1. VSc3C2P2 [P-3m1, trigonal]: DFT-r2SCAN average DOS within approximately ±0.4 eV of the Fermi level 0.393 states/eV per atom
2. Sn3Pt2Te10 [P-3m1]: r2SCAN+D3(BJ) average DOS within approximately ±0.4 eV of the Fermi level 0.354 states/eV per atom
3. Pd2Ni2Fe7Mn3 [P4mm, tetragonal]: DFT-r2SCAN average DOS within approximately ±0.4 eV of the Fermi level 0.525 states/eV per atom, electron spin polarization in an energy window around EF -10.68 %, highest spin magnetic moment among all atomic sites 3.172 Bohr magnetons
4. Ga4Ni8Ti2ScZr [I4/mmm, tetragonal]: DFT-PBEsol average DOS within approximately ±0.4 eV of the Fermi level 0.692 states/eV per atom
5. Mo4Hf3N7 [C2/m, monoclinic], at the lattice parameters of Hf3V4N7: DFT-HSE06 average DOS within approximately ±0.4 eV of the Fermi level 0.337 states/eV per atom
6. Zr8C4O [P-4m2]: DFT-PBEsol average DOS within approximately ±0.4 eV of the Fermi level 0.541 states/eV per atom
7. CuW4MoTa6 [Imm2, orthorhombic]: DFT-r2SCAN average DOS within approximately ±0.4 eV of the Fermi level 0.723 states/eV per atom
8. C10H12Cl2AuN4O2 [P-1, triclinic]: r2SCAN+D3(BJ) (remark: doubtful: a missing or small moment may come from starting with too little spin, or none) average DOS within approximately ±0.4 eV of the Fermi level 0.088 states/eV per atom
9. Co4MnTe6 [R-3, rhombohedral]: DFT-HSE06 (remark: not the ground state) average DOS within approximately ±0.4 eV of the Fermi level 0.326 states/eV per atom, electron spin polarization in an energy window around EF 44.10 %, highest spin magnetic moment among all atomic sites 4.209 Bohr magnetons
10. MnRh5 [P4/mmm, tetragonal]: DFT-PBEsol average DOS within approximately ±0.4 eV of the Fermi level 1.293 states/eV per atom, Voigt–Reuss–Hill shear modulus 174.5 GPa, VRH Young's modulus 431.8 GPa, stiffness matrix element C11 542.8 GPa, stiffness matrix element C12 91.77 GPa, stiffness matrix element C13 185.1 GPa
11. Mn3C [Pnma, orthorhombic]: SCAN average DOS within approximately ±0.4 eV of the Fermi level 1.083 states/eV per atom
12. Ag5In2 [Cccm]: WC average DOS within approximately ±0.4 eV of the Fermi level 0.315 states/eV per atom
13. WV2CrN4 [P3m1, trigonal], P3m1-ordered, unlike-pair fraction 9%: DFT-r2SCAN average DOS within approximately ±0.4 eV of the Fermi level 0.560 states/eV per atom, energy relative to the P-6m2 ordering with 18% unlike pairs 13.14 meV atom⁻¹
14. TaNb3Fe8 [R3m], no spin: DFT (LDA) average DOS within approximately ±0.4 eV of the Fermi level 1.525 states/eV per atom
15. Ga4Cu4SeSTe6 [Pm, monoclinic]: DFT-r2SCAN average DOS within approximately ±0.4 eV of the Fermi level 0.403 states/eV per atom
16. Pt12WMg3 [P4/mmm, tetragonal]: DFT (LDA) average DOS within approximately ±0.4 eV of the Fermi level 0.683 states/eV per atom